Computed values

1. niobium (Im-3m, no. 229), Si_Nb at the unstable stacking fault along the 1/2[1-11] slip path on (110): r2SCAN Bader charge of Si (on the site nearest the fault plane) -1.21 e, distance from Si to its nearest atom (on the site nearest the fault plane) 2.732 Å, Bader charge of Si (far from the fault) -1.19 e, distance from Si to its nearest atom (far from the fault) 2.833 Å, relaxation volume (far from the fault) -5.6 Å³
2. a-In–Ga–Zn–O with cation ratio In:Ga:Zn = 5:1:6, O atom (bonded to 1 In, 1 Ga and 2 Zn at 1.88 to 2.19 Å), defect-free, melt-quenched sample 2: LAK on r²SCAN geometries (remark: such values missed their lab check; a learned potential made the glass; the sign means little, as η is near 1) quadrupole coupling C_Q of ¹⁷O -2.87 MHz
3. the gas-phase dissociative electron attachment e⁻ + Zn(NHMe)2 → Zn(NHMe) + NHMe⁻: PBE0-D3(BJ)//ωB97X-D3(BJ) (remark: not checked against measurements) thermochemical threshold energy at 0 K 2.83 eV
4. polar orthorhombic (Pca21) Hf0.5Zr0.5O2 with Sn on 6.25% of the cation sites, (001) film at 0% biaxial strain, one quasi-random Hf15Zr15Sn2O64 cell, single domain, axis 1 the long one and 3 along the polarization as counted from fluorite: LDA (remark: not checked against measurements) elastic constant C11 395 GPa, elastic constant C22 401 GPa, elastic constant C33 383 GPa, elastic constant C23 133 GPa, elastic constant C13 120 GPa, elastic constant C12 161 GPa
5. a-In–Ga–Zn–O with cation ratio In:Ga:Zn = 2:1:2, O atom (neighbours Zn at 1.97 Å (which has 4 O), Zn at 2.04 Å (5 O), In at 2.11 Å (5 O), In at 2.18 Å (6 O)), melt-quench model no. 4, without defects, 1 eV smearing, energy calibration from the experimental ZnO peak position: LAK with a full core hole on r²SCAN geometries (remark: not checked against measurements; a learned potential made the glass) peak cross-section of the O K-edge absorption (1st of 3 peaks) 1.20 Mb, peak cross-section of the O K-edge absorption (2nd of 3 peaks) 0.83 Mb, peak cross-section of the O K-edge absorption (3rd of 3 peaks) 0.49 Mb
6. solid Hf(C17H33N2Si2)(Me) (C17H33N2Si2 has SMILES CC(C)(C)[N-][Si](C)(C)c1cc[c-]([Si](C)(C)[N-]C(C)(C)C)c1), molecular crystal, space group P21/c, 4 formula units per primitive cell, hypothetical packing copied from the Zr analogue: rev-vdW-DF2 density 1.566 g/cm³, lattice constant along the unique axis 13.828 Å
7. SiH3(NiPr2) adsorbed on hydroxylated anatase TiO2(001), with 4.7 terminal OH per nm², coverage 0.78 per nm², intact: rev-vdW-DF2//r²SCAN+rVV10 (remark: not checked against measurements; the real surface's reconstruction is left out) adsorption energy (negative if bound) -0.81 eV
8. titanium diboride (P6/mmm, no. 191), tungsten diffusing interstitially: optB86b-vdW on r²SCAN geometries (remark: not checked against measurements; may not be converged with the cell's size) solution energy at the highest saddle (against bulk W) 14.43 eV
9. co-substituted B/Sc pair on two Al sites at the 180° ferroelectric domain wall parallel to (21-30) in wurtzite AlN, IDB* domain wall, kink-to-kink distance 2½ cells, step carried by the kinks already present, charge 0, two-site defect at (0.333, 0.667, 0) and (-0.667, -0.333, 0) of the nonpolar parent unit cell, planar defect density of 1 per 82 Å² of wall: LDA on r²SCAN+rVV10 geometries (remark: not checked against measurements) binding energy to the wall (positive if they attract) 0.239 eV, size of its energy difference between the two domains 0.000 eV
10. amorphous Si3N4 with 4.3 NH2 and 4.3 NH per nm², reaction [C11H19O2]* + Ru(tmm)(CO)3 → [C11H19O2]Ru(tmm)(CO)2* + CO (Ru(tmm)(CO)3 = tricarbonyl(trimethylenemethane)ruthenium) at a full inhibitor layer of 2,2,6,6-tetramethyl-3,5-heptanedione (enol) (bound by Hthd + NH2* → C11H19O2* + NH3; 1.7 per nm²), 1.16 nm² cell, gas at 10 Pa: transition-state theory on ωB97M-V//r²SCAN+rVV10 (remark: not checked against measurements; an unconfirmed saddle; its edge-sharing tetrahedra may be unusually reactive; one patch of a glass that a learned potential made; the slab has a lower form; with estimated vibrations) Arrhenius activation energy of the reaction from the adsorbed state (250 °C) 2.39 eV, log10 of the rate constant of the reaction from the adsorbed state in s⁻¹ (250 °C) -9.6, log10 of the reverse rate constant in s⁻¹ (250 °C) 8.0, log10 of the reaction probability per collision (250 °C) -22.5
11. gaseous Ge(NH2), name: amidogermanium: ωB97M-V//ωB97X-D3(BJ) (remark: not checked against measurements) vertical ionization energy 6.81 eV, adiabatic ionization energy 6.76 eV, adiabatic electron affinity 0.15 eV, anion vertical detachment energy 0.45 eV
12. Pt(MeCp)(CH3) adsorbed on Pt(111): r²SCAN+rVV10//rev-vdW-DF2 (remark: the same calculation in rev-vdW-DF2 missed its lab check) formation energy (against Pt(s), CH4(g) and H2(g)) 5.96 eV